Formula	Symmetry	Functional	Result
ZrFeSbO6	P312	r²SCAN+U	cell volume per atom 11.6 A^3/atom
Ni2CoTi3	P4/mmm	r2SCAN	average QTAIM charge of Ti 1.31 e; average QTAIM charge of Co -1.26 e; average QTAIM charge of Ni -1.34 e
GaZn2AuBa	I4mm	r2SCAN	ε1 at 633 nm -7.6; imaginary permittivity ε″ at 633 nm 28
PaRb3Te4	Cmmm	r²SCAN+rVV10	4p-projected electron count per Rb site in the occupied bands 6.0; band center ε_4p − E_VBM of occupied Rb states -11.02 eV; 6d-projected electron count per Pa site in the occupied bands 2.8; 5f-projected electron count per Pa site in the occupied bands 1.7; band center ε_5f − E_VBM of occupied Pa states -0.94 eV; 5s-projected electron count per Te site in the occupied bands 1.7
InCo2La2	Cmmm	r2SCAN	g(EF) 0.47 per eV per atom
bismuth disulfide (BiS2)	C2/m	r²SCAN+rVV10 shifted to the HSE06 gap	calculated E_onset − Eg 0.39 eV; photon energy at which the direct absorption coefficient reaches 10 μm⁻¹ 2.53 eV; absorption coefficient at 589 nm from direct transitions 0.36 per μm; ideal PCE at 0.5 μm absorber thickness (direct transitions only) 15.6 %
C24H38N8O8	P-1	r²SCAN+rVV10	NN H–O separation 0.98 Å; NN H–N separation 1.03 Å; NN C–H separation 1.08 Å; NN C–O separation 1.26 Å; NN C–N separation 1.33 Å; minimum C–C interatomic distance 1.36 Å
AlIr5Mg2B2	P4/mbm	r2SCAN	K0 234 GPa
Ba4MgAu3	Pmm2	r2SCAN	DOS at the Fermi level (SOC included) 0.72 per eV per atom
RhGaMgO4	Imma	r2SCAN	2p-projected electron count per O site in the occupied bands 5.1; band center ε_2p − E_VBM of occupied O states -4.43 eV
Ba9In3N2	P-3m1	r2SCAN	cell volume per atom 38.5 A^3/atom
ScAg2NaBr6	R3	r²SCAN+rVV10 shifted to the HSE06 gap	long-wavelength refractive index 1.98; ε∞ 3.92; n(589 nm) 2.05; Δn(λ → ∞) 0.009; Δn(589 nm) 0.009; Abbe number (νd) 19
Zn3TlRb4F12	Im-3m	r2SCAN	energy above the ground-state hull 56 meV per atom; cohesive energy per atom 3.67 eV atom⁻¹; calculated density 5.24 g/cm3; spin-orbit-corrected formation energy per atom -2.657 eV atom⁻¹
Al2IrZr6	P-62m	r2SCAN	4d-projected electron count per Zr site in the occupied bands 3.0; normalized first moment of the occupied Zr 4d projected density of states about EF -1.56 eV; 5d-projected electron count per Ir site in the occupied bands 7.9; normalized first moment of the occupied Ir 5d projected density of states about EF -3.42 eV; 3p-projected electron count per Al site in the occupied bands 2.4; normalized first moment of the occupied Al 3p projected density of states about EF -1.91 eV
ordered Ba0.75Sr0.25O	Cmmm	r2SCAN	linear pressure coefficient of Eg -40.4 meV/GPa; calculated change in band gap per unit volumetric strain 3.20 eV; calculated volume deformation potential of the minimum direct band gap 3.20 eV; modulus of hydrostatic compression 79.1 GPa
Sc4MgRh2	R-3m	r2SCAN	ρλ figure of merit along the worst transport axis 20.2 ×10⁻¹⁶ Ω m²